Computed values

Within r²SCAN+rVV10, a free-standing ($\bar{1}$01) slab of monoclinic (P21/c) ZrO$_{2}$ with 8 cation layers (each surface carrying 3 added HCl per 35 Å²) (remark: the same calculation in HSE06 missed its lab check; sensitive to the arrangement of H; the k-mesh can miss a band edge) is found to have an ionisation energy (from the bulk band edge, mean of both faces) of 8.49 eV.
Mn incorporated on the Si sublattice (MnSi) in 4H-silicon carbide (4H structure, k site of the Si sublattice, defect charge +1, 2 unpaired spins, 1E20 defects/cm3, scattering by free electrons and holes omitted) was studied in PBEsol (partly with r²SCAN force constants) + T-matrix and Boltzmann transport (remark: the same calculation in r2SCAN missed its lab check on dopants that give free carriers; the defect's scattering is probably a little low; leaves out scattering by the defect's spin or reorientation; from a small supercell, whose images affect the defect strongly), where its mean phonon-defect scattering rate (2 THz) equals 0.20 ns⁻¹, its mean phonon-defect scattering rate (3 THz) equals 1.2 ns⁻¹, its mean phonon-defect scattering rate (4 THz) equals 5.1 ns⁻¹, its mean phonon-defect scattering rate (6 THz) equals 170 ns⁻¹, its mean phonon-defect scattering rate (8 THz) equals 98 ns⁻¹ and its mean phonon-defect scattering rate (12 THz) equals 75 ns⁻¹.
perovskite SrTiO3 with 5 Ca for Sr in 8 formula units (one quasi-random cell, stress-free, space group Pm, pseudocubic axes a ≤ b ≤ c) was studied in r²SCAN+rVV10 (remark: not checked against measurements), where its lattice constant a equals 3.840 Å, its lattice constant b equals 3.850 Å, its lattice constant c equals 3.852 Å and its volume per formula unit equals 56.95 Å³.
Within ωB97X-D3(BJ), gaseous CF3⁻ (singlet, anion of: trifluoromethyl radical) is found to have a Hirshfeld charge on the C atom of -0.25 e and a Hirshfeld charge on each F atom of -0.25 e.